DFT results

When the C<sub>N</sub>–Hf<sub>Al</sub> complex in wurtzite AlN (charge +1, spin 1/2, about C3v symmetry, nucleus: Al with 3 N at 1.87 to 1.89 Å and 1 C at 1.97 Å, 1.97 Å from the atom with the most spin, mean of 3 alike) is calculated with PBEsol on HSE06 geometries, the ²⁷Al quadrupolar coupling constant is 2.89 MHz and the spin-up minus spin-down electron count in the atom's Voronoi cell is 0.007 electrons. When the Hf<sub>Al</sub>–V<sub>Al</sub> complex in theta-Al<sub>2</sub>O<sub>3</sub> (charge 0, spin 1, on the Al site with 4 O at a mean 1.77 Å and the Al site with 4 O at a mean 1.77 Å, about Cs symmetry, nucleus: Al with 4 O at 1.75 to 1.79 Å, 3.19 Å from the atom with the most spin, mean of 2 alike) is calculated with r2SCAN on HSE06 geometries (remark: the ground state is unsure), the ²⁷Al quadrupolar coupling constant is 5.30 MHz and the spin-up minus spin-down electron count in the atom's Voronoi cell is -0.001 electrons.